According to PBE, the (001) face of BaSi [Cmcm] (film thickness 16.4 Å) (remark: doubtful: it includes the strain energy of another functional's geometry) has a surface energy of 0.45 J/m2.
At the MS2 level, the (001) surface of rock-salt MgS [Fm-3m] (10.4 Å film) (remark: doubtful: it includes the strain energy of another functional's geometry) shows a surface energy of 0.47 J/m2.
At the PBEsol level, the (11-20) surface of SrGeTeS6 [P312] (12.7 Å film) (remark: doubtful: it includes the strain energy of another functional's geometry) shows a surface energy of -0.45 J/m2.
According to rSCAN, the (100) face of ZrSiTe [P4/nmm] (film thickness 7.4 Å) (remark: doubtful: it includes the strain energy of another functional's geometry) has a surface energy of 1.45 J/m2.
At the RPBE level, the (001) face of ordered Ge0.5Si0.5O2 [C2] (film thickness 19.0 Å) (remark: doubtful: it includes the strain energy of another functional's geometry) shows a surface energy of 1.07 J/m2.
At the PET-MAD-S 1.6 (machine-learned potential) level, the (010) face of ordered W0.5Mo0.5Si2 [Cmmm] (film thickness 7.9 Å) shows a surface energy of 2.10 J/m2.
According to PET-OMAD-S (machine-learned potential), the (110) face of ordered Na0.5Li0.5AlSe2 [C2221] (film thickness 13.2 Å) has a surface energy of 0.29 J/m2.
According to SevenNet-0 (machine-learned potential), the (10-10) face of BaMg2 [P63/mmc] (film thickness 5.7 Å) has a surface energy of 0.22 J/m2.
At the rSCAN level, the (11-20) surface of Ge2SiC [R3m] (8.8 Å film) (remark: doubtful: it includes the strain energy of another functional's geometry) shows a surface energy of 1.00 J/m2.
At the MACE-MPA-0 (machine-learned potential) level, the (110) face of B2 LaHg (film thickness 11.1 Å) shows a surface energy of 0.64 J/m2.
According to PBEsol, the (11-20) face of SnPb2SeTe2 [P-3m1] (film thickness 4.4 Å) has a surface energy of 0.27 J/m2.
According to PBEsol, the (100) surface of orthorhombic ZnGeN2 [Pna21] (8.1 Å film) has a surface energy of 1.69 J/m2.
According to PBE, the (110) face of LiMg2Pt [Fm-3m] (film thickness 4.5 Å) (remark: doubtful: it includes the strain energy of another functional's geometry) has a surface energy of 1.03 J/m2.
According to PBE, the (11-20) face of Pb3Cd2SeTe4 [R-3m] (film thickness 6.6 Å) (remark: doubtful: it includes the strain energy of another functional's geometry) has a surface energy of 0.40 J/m2.
According to PBE, the (10-10) face of NbC [P63/mmc] (film thickness 12.8 Å) has a surface energy of 1.99 J/m2. Measurements on NbC (Fm-3m) find a mean surface energy of 2.35 J/m².
According to PET-OMAD-S (machine-learned potential), the (100) face of GePb2 [I-4m2] (film thickness 7.0 Å) has a surface energy of 0.43 J/m2.
At the r2SCAN level, the (010) face of Cs2AuCuO2 [C2/m] (film thickness 8.7 Å) shows a surface energy of 0.26 J/m2.
At the r2SCAN level, the (010) surface of RbCuBr3 [Pbcn] (12.2 Å film) (remark: not the ground state; doubtful: it includes the strain energy of another functional's geometry) shows a surface energy of 0.10 J/m2.
At the PET-OMat-S (machine-learned potential) level, the (10-11) surface of AgAl [R-3m] (7.7 Å film) shows a surface energy of 0.84 J/m2.
At the optB88-vdW level, the (110) face of ordered Mg0.5Cd0.5Te [I-42d] (film thickness 9.1 Å) (remark: doubtful: it includes the strain energy of another functional's geometry) shows a surface energy of 0.40 J/m2.
At the PBEsol level, the (100) surface of T′-La2CuO4 [I4/mmm] (8.0 Å film) (remark: doubtful: it includes the strain energy of another functional's geometry) shows a surface energy of 1.22 J/m2.
At the r2SCAN level, the (010) face of PdNiGe2 [Pmc21] (film thickness 12.0 Å) shows a surface energy of 1.56 J/m2.
At the MACE-MPA-0 (machine-learned potential) level, the (11-20) face of CSi3 [P3m1] (film thickness 6.8 Å) shows a surface energy of 0.91 J/m2.
According to MACE-MPA-0 (machine-learned potential), the (100) face of t-HfO2 (film thickness 5.3 Å) has a surface energy of 1.63 J/m2.
According to PBE, the (100) face of Fe2Co5 [C2/m] (film thickness 7.9 Å) has a surface energy of 2.67 J/m2.
According to SevenNet-0+D3(BJ) (machine-learned potential), the (0001) face of quartz (SiO2) [P3121] (film thickness 11.0 Å) has a surface energy of 2.42 J/m2. In experiments on SiO2 (quartz, P3121), the mean surface energy is 0.78 J/m² (powder).
According to MACE-MPA-0 (machine-learned potential), the (11-20) face of HfZrCO [R3m] (film thickness 4.9 Å) has a surface energy of 2.27 J/m2.
According to LDA, the (11-20) face of ordered Ga0.5Al0.5P [P3m1] (film thickness 7.6 Å) has a surface energy of 0.94 J/m2.
According to PET-OMat-S (machine-learned potential), the (110) face of MnFeNi [I4mm] (film thickness 3.5 Å) (remark: not the ground state) has a surface energy of 2.24 J/m2.
According to PET-OMat-S (machine-learned potential), the (11-20) surface of InGa2Al2As5 [R3m] (8.1 Å film) has a surface energy of 0.55 J/m2.
At the r2SCAN+D3(BJ) level, the (001) face of CrB-type CaSi [Cmcm] (film thickness 5.8 Å) (remark: doubtful: it includes the strain energy of another functional's geometry) shows a surface energy of 1.12 J/m2.
At the r2SCAN level, the (100) surface of MgTaNbO6 [P-421m] (9.5 Å film) shows a surface energy of 1.15 J/m2.